First-principles data

formula & symmetry & functional & mass density [g/cm3] & average nearest-neighbor distance [Å] & a-axis lattice constant [Å] & b-axis lattice constant [Å] & c [Å] & β (conventional cell) [deg] \\
\hline
monoclinic InGa₄Al₃Sb₄As₄ & #6 & GGA-PBEsol & 4.970 & 2.534 & 7.288 & 4.203 & 13.97 & 100.1 \\